DFT results

wurtzite AlN (space group P63mc), Al on N's site, charge +1, spin 3/2, about C3v symmetry, nucleus: Al with 3 N at 1.85 to 1.86 Å and 1 Al at 2.37 Å, 2.37 Å from the atom with the most spin, mean of 3 alike | HSE (remark: the isotropic part lacks core polarization) | ²⁷Al Fermi contact coupling A_iso: 70.0 MHz | axial part b of the aluminum-27 hyperfine interaction (A∥ = A_iso + 2b): 9.58 MHz
alpha-alumina (space group R-3c), N-on-O substitution (N_O), charge +2, spin 1/2, about C1 symmetry, nucleus: Al with 5 O at 1.85 to 1.99 Å and 1 N at 1.96 Å, 1.96 Å from the atom with the most spin | PBEsol on HSE06 geometries (remark: the isotropic part lacks core polarization) | ²⁷Al Fermi contact coupling A_iso: -17.3 MHz | axial part b of the aluminum-27 hyperfine interaction (A∥ = A_iso + 2b): 0.52 MHz